Crystal, Case, Functional, Isotropic ¹⁴N hyperfine coupling a [MHz], Axial ¹⁴N hyperfine coupling b (A∥ = a + 2b) [MHz], Quadrupole coupling eQVzz/h of ¹⁴N [MHz], Net spin on the atom (in its Voronoi cell) [electrons]
2H-AlN, "point defect Os(Al), charge 0, spin 1/2, about Cs symmetry, nucleus: N with 3 Al at 1.86 to 1.88 Å and 1 Os at 2.00 Å, 2.0 Å from the atom with the most spin", PBEsol on HSE06 geometries, 1.63, 3.01, -1.25, 0.060